DFT results

fluorine-passivated β-Ga2O3(010) with 11.6 fluorine atoms per nm², reaction Ga(NMe2)* + F* + HNMe2(g) → Ga(NMe2)2* + HF(g) at a top Ga atom (originally bonded to 3 F and 2 O), A = 1.37 nm² per surface cell | rev-vdW-DF2//r2SCAN+rVV10 (remark: not checked against measurements; a state may be metastable; the surface is metastable, as it has a lower form) | ΔE_uptake of the ligand: 0.39 eV